DFT results

MACE-MPA-0 (machine-learned potential) run on W₃Ag₂ (Fmmm, No. 69) finished: formation energy = 0.29 eV per atom